Calculated properties

AlN(0001), with NH2 on three in four of the top Al atoms and NH3 on the rest, carrying the product of Ru(tmm)(CO)3 → Ru(tmm)(CO)2* + CO, reaction Ru(tmm)(CO)2* + H2 → Ru(tmm)(CO)(H2)* + CO, 1.00 nm² supercell
functional: ωB97M-V//r²SCAN+rVV10
remark: not checked against measurements; the polar slab has an unscreened field; the precursor's own reaction is doubtful; the reference surface relaxed to a lower form
energy of the transition state with respect to the separated reactants: 2.15 eV
ΔE$_r$ for forming the adsorbed products from the non-interacting reactants: 0.92 eV
overall reaction energy, separated reactants to separated products: 1.11 eV
E$_{des}$ of the gaseous product: 0.19 eV

clean W(110), reaction Hf(MeCp)2Me(OMe) → Hf(MeCp)2(OMe)* + Me* (Hf(MeCp)2Me(OMe) = methoxo(methyl)bis(methylcyclopentadienyl)hafnium) at a full inhibitor layer of acetic acid (bound by AcOH → C2H3O2* + ½ H2; 7.4 per nm²), less one molecule per cell,, 1.48 nm² supercell
functional: rev-vdW-DF2//r²SCAN+rVV10
remark: not checked against measurements; from a constrained structure, not a true saddle; the inhibitors move aside, over an unknown barrier
energy of the transition state with respect to the separated reactants: 3.71 eV
activation energy E$_a$ referenced to the adsorbed state: 4.17 eV
inhibitor-induced shift in transition-state energy (inhibited minus uninhibited surface, each at its best site): 6.25 eV

amorphous SiO2 with 4.1 OH per nm², reaction O-H* + Mo(NtBu)2(NMe2)2 → O-Mo(NtBu)2(NMe2)* + HNMe2 (Mo(NtBu)2(NMe2)2 = bis(tert-butylimido)bis(dimethylamido)molybdenum) at a full inhibitor layer of (dimethylamino)trimethylsilane (bound by SiMe3(NMe2) + H* → SiC3H9* + C2H7N; 2.8 per nm²), 1.45 nm² cell
functional: ωB97M-V//r²SCAN+rVV10
remark: not checked against measurements; one patch of a glass that a learned potential made; the slab has a lower form
energy of the transition state with respect to the separated reactants: 1.17 eV
activation energy E$_a$ referenced to the adsorbed state: 2.00 eV
ΔE$_r$ for forming the adsorbed products from the non-interacting reactants: 1.12 eV
overall reaction energy, separated reactants to separated products: 0.63 eV

clean Mo(110), reaction Hf(NMe2)4 → Hf(NMe2)3* + NMe2* (Hf(NMe2)4 = tetrakis(dimethylamido)hafnium) at a full inhibitor layer of ethanol (bound by EtOH → C2H5O* + ½ H2; 5.9 per nm²), less one molecule per cell,, 1.54 nm² supercell
functional: r²SCAN+rVV10
remark: not checked against measurements; the inhibitors move aside, over an unknown barrier; the reference layer relaxed to a lower form
energy of the transition state with respect to the separated reactants: 1.93 eV
activation energy E$_a$ referenced to the adsorbed state: 2.59 eV
inhibitor-induced shift in transition-state energy (inhibited minus uninhibited surface, each at its best site): 5.13 eV

clean Cu(111), reaction C4H9S* + NH3 → BuSH + NH2* at a full inhibitor layer of butanethiol (bound by BuSH → C4H9S* + ½ H2; 6.1 per nm²), 1.48 nm² supercell
functional: RPBE//r²SCAN+rVV10
remark: r2SCAN+rVV10 missed its lab check on layers' densities and losses; a higher saddle may lie on the way
energy of the transition state with respect to the separated reactants: 2.55 eV

clean Ru(0001), reaction Hf(NMe2)4 → Hf(NMe2)3* + NMe2* (Hf(NMe2)4 = tetrakis(dimethylamido)hafnium) at a full inhibitor layer of trimethylamine (bound by NMe3 → C3H8N* + ½ H2; 3.2 per nm²), less one molecule per cell,, 1.57 nm² supercell
functional: optB88-vdW//r²SCAN+rVV10
remark: not checked against measurements; from a constrained structure, not a true saddle; the inhibitors move aside, over an unknown barrier
energy of the transition state with respect to the separated reactants: -0.32 eV
activation energy E$_a$ referenced to the adsorbed state: 0.86 eV
inhibitor-induced shift in transition-state energy (inhibited minus uninhibited surface, each at its best site): 2.24 eV

non-crystalline Al$_2$O$_3$ with 7.2 surface OH groups per square nanometer, reaction [C4H9O3P]H* + MoCl5 → [C4H9O3P]MoCl4* + HCl at a full inhibitor layer of butylphosphonic acid (bound by BuPO3H2 + OH* → PC4H10O3* + H2O; 5.4 per nm²), less one molecule per cell,, 1.11 nm² supercell
functional: HSE06-D3(BJ)//r²SCAN+rVV10
remark: not checked against measurements; from a constrained structure, not a true saddle; one patch of a glass that a learned potential made; the reference layer relaxed to a lower form; the slab has a lower form; the true top may be higher
energy of the transition state with respect to the separated reactants: -0.68 eV
activation energy E$_a$ referenced to the adsorbed state: 0.90 eV

amorphous Ta2O5 with 4.7 OH per nm², reaction [C4H9O3P]H* + Ru(EtCp)2 → [C4H9O3P]Ru(EtCp)* + EtCpH (Ru(EtCp)2 = bis(ethylcyclopentadienyl)ruthenium) at a full inhibitor layer of butylphosphonic acid (bound by BuPO3H2 + OH* → PC4H10O3* + H2O; 4.7 per nm²), 1.27 nm² cell
functional: HSE06-D3(BJ)//r²SCAN+rVV10
remark: not checked against measurements; from a constrained structure, not a true saddle; one patch of a glass that a learned potential made; the slab has a lower form
energy of the transition state with respect to the separated reactants: 5.74 eV
activation energy E$_a$ referenced to the adsorbed state: 6.42 eV

clean Ir(111), reaction Ru(tmm)(CO)3 → C7H5O3Ru* + H* (by C-H scission; Ru(tmm)(CO)3 = tricarbonyl(trimethylenemethane)ruthenium), 1.02 nm² supercell
functional: RPBE//r²SCAN+rVV10
remark: r2SCAN+rVV10 missed its lab check on barriers
energy of the transition state with respect to the separated reactants: 0.01 eV

disordered RuO$_2$ on Ru(0001) with an OH density of 3.8 nm⁻² (ruthenium native-oxide model), reaction O-H* + HfCl4 → O-HfCl3* + HCl at a full inhibitor layer of (dimethylamino)trimethylsilane (bound by SiMe3(NMe2) + H* → SiC3H9* + C2H7N; 2.5 per nm²), 1.57 nm² supercell
functional: optB88-vdW//r²SCAN+rVV10
remark: not checked against measurements; its electronic state is in doubt; one patch of a glass that a learned potential made; other bonds change too; the inhibitors move aside, over an unknown barrier; the top may be a constrained point on the way into the layer
energy of the transition state with respect to the separated reactants: 0.35 eV
inhibitor-induced shift in transition-state energy (inhibited minus uninhibited surface, each at its best site): 1.24 eV

amorphous Si3N4 with 4.3 NH2 and 4.3 NH per nm², reaction N-H* + Ru(EtCp)2 → N-Ru(EtCp)* + EtCpH (Ru(EtCp)2 = bis(ethylcyclopentadienyl)ruthenium) at a full inhibitor layer of butylamine (bound by BuNH2 → C4H11N*; 1.7 per nm²), less one molecule per cell,, 1.16 nm² cell
functional: optB88-vdW//r²SCAN+rVV10
remark: not checked against measurements; an unconfirmed saddle; its edge-sharing tetrahedra may be unusually reactive; one patch of a glass that a learned potential made; the slab has a lower form
energy of the transition state with respect to the separated reactants: 1.31 eV
activation energy E$_a$ referenced to the adsorbed state: 2.62 eV
inhibitor-induced shift in transition-state energy (inhibited minus uninhibited surface, each at its best site): 0.02 eV

non-crystalline TiO$_2$ with 4.1 surface OH groups per square nanometer, reaction O-H* + Ti(NMe2)4 → O-Ti(NMe2)3* + HNMe2 (Ti(NMe2)4 = tetrakis(dimethylamido)titanium) at a full inhibitor layer of aniline (bound by aniline + OH* → C6H6N* + H2O; 2.7 per nm²), less one molecule per cell,, 1.46 nm² supercell
functional: optB88-vdW//r²SCAN+rVV10
remark: not checked against measurements; one patch of a glass that a learned potential made
energy of the transition state with respect to the separated reactants: -1.02 eV
activation energy E$_a$ referenced to the adsorbed state: 0.70 eV
ΔE$_r$ for forming the adsorbed products from the non-interacting reactants: -2.81 eV
overall reaction energy, separated reactants to separated products: -2.34 eV

organosilicate glass (SiCOH) with CH3/Si = 2/3 (Si$_{27}$C$_{18}$O$_{45}$H$_{54}$ model), reaction Si-O + HCl → Si-Cl + H-O of one molecule with one Si-O bond, one bond chosen as representative, 1.62 Å long, coordination 4 O at the attacked Si and 2 Si at the leaving O, angle at that O 139°
functional: r²SCAN+rVV10
remark: barely checked against measurements; the glass is a bond-switching model; probably about 0.2 eV too low, to judge by coupled cluster on molecules
E(TS) − E(free molecule) − E(empty glass): 1.24 eV
activation energy relative to the molecule's lowest-energy state next to the bond: 1.64 eV

bare TiN(100), reaction [C4H7O]* + MoCl5 → Cl* + [C4H7O]MoCl4* at a full inhibitor layer of butanal (bound by butanal → C4H7O* + ½ H2; 5.6 per nm²), 1.78 nm² cell
functional: optB88-vdW//r²SCAN+rVV10
remark: not checked against measurements; the top may be a constrained point on the way into the layer
energy of the transition state with respect to the separated reactants: 0.16 eV

As$_2$Se$_3$ glass, reaction As-As + H2O → As-OH + H-As of one molecule with one As-As bond, at one 2.57 Å bond picked as typical, with the attacked As bonded to 2 Se and 1 As, and the leaving As to 2 Se and 1 As at angles of 96° and 97° to the bond
functional: rev-vdW-DF2 on r²SCAN+rVV10 geometries
remark: barely checked against measurements; a learned potential made the glass; probably about 0.2 eV too low, to judge by coupled cluster on molecules; the highest of 2 saddles; a higher saddle may lie on the way
E(TS) − E(free molecule) − E(empty glass): 1.82 eV
activation energy relative to the molecule's lowest-energy state next to the bond: 2.02 eV

amorphous Si$_{36}$N$_{22}$C$_{28}$H$_{54}$ (SiCN:H, [H] = 39 at.%), reaction Si-C + CH3OH → Si-OCH3 + H-C of one molecule with one Si-C bond, 1.96 Å bond selected for a low-energy activated complex, first shell of 1 N and 3 C for the attacked Si, 1 H and 3 Si for the leaving C, Si–C–neighbor angles 102°, 111°, 121°
functional: rev-vdW-DF2 on r²SCAN+rVV10 geometries
remark: barely checked against measurements; the glass is a bond-switching model; probably about 0.2 eV too low, to judge by coupled cluster on molecules
E(TS) − E(free molecule) − E(empty glass): 0.86 eV
activation energy relative to the molecule's lowest-energy state next to the bond: 1.03 eV

non-crystalline HfO$_2$ with 6.7 surface OH groups per square nanometer, reaction O-H* + Hf(MeCp)2Me(OMe) → O-Hf(MeCp)2Me* + MeOH (Hf(MeCp)2Me(OMe) = methoxo(methyl)bis(methylcyclopentadienyl)hafnium) at a full inhibitor layer of butanethiol (bound by BuSH + OH* → C4H9S* + H2O; 3.3 per nm²), 1.19 nm² supercell
functional: r²SCAN+rVV10
remark: not checked against measurements; a surface atom is drawn up, over an unknown barrier; an unconfirmed saddle; one patch of a glass that a learned potential made
energy of the transition state with respect to the separated reactants: 0.69 eV
activation energy E$_a$ referenced to the adsorbed state: 1.74 eV
inhibitor-induced shift in transition-state energy (inhibited minus uninhibited surface, each at its best site): 1.40 eV

amorphous MoO$_3$ with 4.1 OH/nm² (model of the native oxide on Mo), reaction O-H* + Ru(tmm)(CO)3 → O-Ru(CO)3(tmm·H)* (Ru(tmm)(CO)3 = tricarbonyl(trimethylenemethane)ruthenium) at a full inhibitor layer of 3-hexyne (bound by hexyne + H* → C6H11*; 2.7 per nm²), 1.46 nm² supercell
functional: r²SCAN+rVV10
remark: not checked against measurements; a structure isn't fully relaxed; from a constrained structure, not a true saddle; one patch of a glass that a learned potential made
energy of the transition state with respect to the separated reactants: 1.44 eV
activation energy E$_a$ referenced to the adsorbed state: 1.98 eV
inhibitor-induced shift in transition-state energy (inhibited minus uninhibited surface, each at its best site): 1.39 eV

HfAl$_2$O$_5$ glass, reaction Al-O + NH3 → Al-NH2 + H-O of one molecule with one Al-O bond, at one 1.83 Å bond picked for a low transition state and for a low product, with the attacked Al bonded to 4 O, and the leaving O to 2 Al and 1 Hf at angles of 109° and 132° to the bond
functional: PBE0-D3(BJ) on r²SCAN+rVV10 geometries
remark: barely checked against measurements; a learned potential made the glass; other bonds change too; probably about 0.2 eV too low, to judge by coupled cluster on molecules; the search is unsure in glasses with a metal
E(TS) − E(free molecule) − E(empty glass): 1.11 eV

amorphous SiBCN with 8 at.% H (Si$_{28}$B$_{24}$N$_{54}$C$_8$H$_{10}$ model), reaction B-C + H2 → B-H + H-C of one molecule with one B-C bond, one 1.72 Å bond chosen for a low-energy saddle point, first shell 1 N + 2 C around the attacked B and 4 B around the leaving C, whose remaining bonds make angles of 87°, 109° and 119° with that bond
functional: r²SCAN on r²SCAN+rVV10 geometries
remark: barely checked against measurements; the glass is a bond-switching model; other bonds change too; this glass's gap and easiest reactions may be those of defects; probably about 0.2 eV too low, to judge by coupled cluster on molecules
E(TS) − E(free molecule) − E(empty glass): 0.55 eV
activation energy relative to the molecule's lowest-energy state next to the bond: 0.60 eV

hybrid organosilica glass (SiCOH) with CH$_2$ substituted for one in four bridging oxygens (simulation cell Si$_{32}$C$_{16}$O$_{48}$H$_{32}$), reaction Si-C + H2O → Si-OH + H-C of one molecule with one Si-C bond, attack at the Si of one SiO2C2 unit, 1.87 Å bond picked for low final-state energy, leaving C attached to 2 H and 2 Si at 107°, 111° and 116° to this bond
functional: PBE0-D3(BJ) on r²SCAN+rVV10 geometries
remark: barely checked against measurements; the glass is a bond-switching model; probably about 0.2 eV too low, to judge by coupled cluster on molecules
E(TS) − E(free molecule) − E(empty glass): 1.83 eV
activation energy relative to the molecule's lowest-energy state next to the bond: 2.31 eV

a-SiOₓ (x = 1.5, Si$_{44}$O$_{66}$ model), reaction Si-Si + HF → Si-F + H-Si of one molecule with one Si-Si bond, at one 2.37 Å bond picked for a low product, with the attacked Si bonded to 3 O and 1 Si, and the leaving Si to 2 O and 2 Si at angles of 99°, 109° and 117° to the bond
functional: rev-vdW-DF2 on r²SCAN+rVV10 geometries
remark: barely checked against measurements; the glass is a bond-switching model; other bonds change too; probably about 0.2 eV too low, to judge by coupled cluster on molecules
E(TS) − E(free molecule) − E(empty glass): 1.50 eV
activation energy relative to the molecule's lowest-energy state next to the bond: 1.69 eV

a-SiC:H with 42 at.% H (modeled as Si$_{40}$C$_{44}$H$_{60}$), reaction Si-C + H2 → Si-H + H-C of one molecule with one Si-C bond, single typical site: bond length 1.88 Å, Si under attack with 1 H and 3 C neighbors, departing C with 2 H and 2 Si neighbors at 108°, 111° and 112° to the bond
functional: rev-vdW-DF2 on r²SCAN+rVV10 geometries
remark: barely checked against measurements; the glass is a bond-switching model; other bonds change too; probably about 0.2 eV too low, to judge by coupled cluster on molecules
E(TS) − E(free molecule) − E(empty glass): 2.75 eV
activation energy relative to the molecule's lowest-energy state next to the bond: 2.51 eV

Co native oxide surface model: wurtzite CoO(0001), 5.7 OH/nm², all bridging, reaction O-H* + Hf(NMe2)4 → O-Hf(NMe2)3* + HNMe2 (Hf(NMe2)4 = tetrakis(dimethylamido)hafnium) at a full inhibitor layer of acetic acid (bound by AcOH + OH* → C2H3O2* + H2O; 5.7 per nm²), less one molecule per cell,, 1.40 nm² supercell
functional: rev-vdW-DF2//r²SCAN+rVV10
remark: not checked against measurements; this method nearly closes the oxide's gap
energy of the transition state with respect to the separated reactants: 0.75 eV
activation energy E$_a$ referenced to the adsorbed state: 1.45 eV
ΔE$_r$ for forming the adsorbed products from the non-interacting reactants: -0.09 eV
overall reaction energy, separated reactants to separated products: -0.38 eV